compound, symmetry, system, method, remark, result
Nb2Ru3Sn2, R3m, -, r2SCAN, -, high-frequency dielectric constant 28.2; lattice contribution to the permittivity ε_latt 29.4; refractive index n 5.31; birefringence magnitude 0.123; reflectance R (hν < Eg) 0.467; αel 26.4 Å³ per formula unit
colquiriite-type LiSAF, -, p-type transport, HSE06 with spin–orbit coupling, "The holes are so heavy that they may hop rather than move in bands, which the calculation assumes", maximum S²σ/τ at 300 K 6.5 ×10¹⁰ W/(m K² s); maximum S²σ/τ at 600 K 6.9 ×10¹⁰ W/(m K² s); maximum S²σ/τ at 900 K 6.9 ×10¹⁰ W/(m K² s)
CsCl-type AgSc, -, -, r2SCAN, -, one-dimensional rms displacement of Sc atoms at 0 K 0.050 angstrom; one-dimensional rms displacement of Ag atoms at 0 K 0.048 angstrom
MnPS4, C2/m, -, r²SCAN+rVV10, -, average frequency weighted by the Mn partial VDOS 257 cm-1; average frequency weighted by the P partial VDOS 289 cm-1; average frequency weighted by the S partial VDOS 268 cm-1
Ta3SbP6O24, R3, p-type transport, HSE06 with spin–orbit coupling, "The holes are so heavy that they may hop rather than move in bands, which the calculation assumes", Seebeck coefficient S at T = 600 K and doping concentration 1e+18 cm⁻³ 722 μV/K; Seebeck coefficient S at T = 600 K and doping concentration 1e+19 cm⁻³ 523 μV/K; Seebeck coefficient S at T = 600 K and doping concentration 1e+20 cm⁻³ 323 μV/K; Seebeck coefficient S at T = 600 K and doping concentration 1e+21 cm⁻³ 104 μV/K
Cs2SiSe4, C2/m, p-type transport, HSE06 with spin–orbit coupling, -, Seebeck coefficient S at T = 300 K and doping concentration 1e+18 cm⁻³ 604 μV/K; Seebeck coefficient S at T = 300 K and doping concentration 1e+19 cm⁻³ 406 μV/K; Seebeck coefficient S at T = 300 K and doping concentration 1e+20 cm⁻³ 213 μV/K; Seebeck coefficient S at T = 300 K and doping concentration 1e+21 cm⁻³ 35 μV/K
NbSiAs, P4/nmm, electrons in the conduction band, HSE06 with spin–orbit coupling, -, Seebeck coefficient S at T = 300 K and doping concentration 1e+18 cm⁻³ 2 μV/K; Seebeck coefficient S at T = 300 K and doping concentration 1e+19 cm⁻³ 2 μV/K; Seebeck coefficient S at T = 300 K and doping concentration 1e+20 cm⁻³ -3 μV/K; Seebeck coefficient S at T = 300 K and doping concentration 1e+21 cm⁻³ -31 μV/K
Be2PbK2F8, R-3m, electrons in the conduction band, r²SCAN with spin–orbit coupling, -, Seebeck coefficient S at T = 300 K and doping concentration 1e+18 cm⁻³ -719 μV/K; Seebeck coefficient S at T = 300 K and doping concentration 1e+19 cm⁻³ -521 μV/K; Seebeck coefficient S at T = 300 K and doping concentration 1e+20 cm⁻³ -324 μV/K; Seebeck coefficient S at T = 300 K and doping concentration 1e+21 cm⁻³ -137 μV/K